{"compound": "alpha-aluminum oxide", "space_group": "R-3c", "system": "Ta_Al defect", "method": "r2SCAN", "Bader charge of the Ta atom (defect charge +2) [e]": 3.05, "Bader charge of the Ta atom (defect charge +1) [e]": 2.59, "Bader charge of the Ta atom (defect charge 0) [e]": 2.07, "Bader charge of the Ta atom (defect charge -1) [e]": 1.50, "Bader charge of the Ta atom (defect charge -2) [e]": 0.90}
{"compound": "hexagonal lanthana", "space_group": "P-3m1", "system": "Ta_i defect", "method": "r2SCAN", "remark": "this charge state isn't settled", "Bader charge of the Ta atom (defect charge +2) [e]": 1.76}
{"compound": "wurtzite beryllia", "space_group": "P6_3mc", "system": "Ta_Be defect", "method": "r2SCAN", "Bader charge of the Ta atom (defect charge +3) [e]": 2.93, "Bader charge of the Ta atom (defect charge +2) [e]": 2.49, "Bader charge of the Ta atom (defect charge +1) [e]": 1.99, "Bader charge of the Ta atom (defect charge -1) [e]": 0.81, "Bader charge of the Ta atom (defect charge -3) [e]": -0.67, "Bader charge of the Ta atom (defect charge -4) [e]": -1.35}
{"compound": "α-Ga2O3", "space_group": "R-3c", "system": "Ta on Ga's site", "method": "r2SCAN", "Bader charge of the Ta atom (defect charge +2) [e]": 3.04}
{"compound": "YAG (yttrium aluminum garnet)", "space_group": "Ia-3d", "system": "Ta_Y defect", "method": "r2SCAN", "Bader charge of the Ta atom (defect charge +2) [e]": 3.06, "Bader charge of the Ta atom (defect charge +1) [e]": 2.62, "Bader charge of the Ta atom (defect charge 0) [e]": 2.12, "Bader charge of the Ta atom (defect charge -1) [e]": 1.77}
{"compound": "3R-MoS2", "space_group": "R3m", "system": "interstitial Ta", "method": "r2SCAN+rVV10", "Bader charge of the Ta atom (defect charge +3) [e]": 1.84, "Bader charge of the Ta atom (defect charge +1) [e]": 1.67, "Bader charge of the Ta atom (defect charge 0) [e]": 1.64}
{"compound": "monoclinic gallium aluminum nitride (GaAl7N8)", "space_group": "Cm", "system": "Ta_Ga defect, chemically ordered alloy", "method": "r2SCAN", "Bader charge of the Ta atom (defect charge +2) [e]": 2.55, "Bader charge of the Ta atom (defect charge +1) [e]": 2.20, "Bader charge of the Ta atom (defect charge 0) [e]": 1.81, "Bader charge of the Ta atom (defect charge -1) [e]": 1.36}
{"compound": "tetragonal GeSi3", "space_group": "P-4m2", "system": "Ta_i defect, chemically ordered alloy", "method": "r2SCAN", "remark": "may be far off, from a poor partition", "Bader charge of the Ta atom (defect charge 0) [e]": 0.76}